Q: What does r2SCAN+rVV10 give for P63/mmc La(0001) on P4/nmm SnO(001)?
A: The shortest distance across the interface is 3.19 Å and the interface dipole barrier is -0.58 eV.

Task: estimate the r2SCAN+rVV10 result for I4/mcm Mo5Si3(110) on P3221 SiO2(01-11).
Answer: shortest distance across the interface 1.67 Å